trigonal In4N2PSb (space group P3m1, #156)
functional: DFT-PBEsol
lowest Γ-point phonon frequency excluding acoustic modes (imaginary reported as negative): 22.75 1/cm

tetragonal GaVO4 (gallium vanadate) (space group I-4, #82)
functional: DFT-PBEsol
lowest Γ-point phonon frequency excluding acoustic modes (imaginary reported as negative): 65.35 1/cm
ε∞ (isotropic average): 2.869
polarization-averaged long-wavelength refractive index: 1.694
Δn (ne − no): 0.009

tetragonal Bi2SnTe (bismuth tin telluride) (space group I-42d, #122)
functional: DFT (r2SCAN)
lowest Γ-point phonon frequency excluding acoustic modes (imaginary reported as negative): -44.42 1/cm

tetragonal Ni-Cu-Ga compound Ni2CuGa (space group I-4m2, #119)
functional: PET-OMat-S (machine-learned potential)
lowest Γ-point phonon frequency excluding acoustic modes (imaginary reported as negative): 169.4 1/cm